DFT results

r²SCAN ΔSCF on r²SCAN+rVV10 geometries run on α-cristobalite SiO₂ (101) with silanol number αOH = 4.9 nm⁻² (single silanols), C atom (in C4H12N, which has no bond to the surface; bonded to 2 H, N and C; one of 2 alike) of reacted HNEt2 (turned into C4H12N (with H from the slab, with no bond to the surface)), adsorbate coverage of 0.61 per nm² (remark: its lab check passed, but had no case like this; other products may be lower) finished: carbon 1s ionisation energy referred to the adsorbate-free surface's vacuum level after calibration against a single measured line = 292.02 eV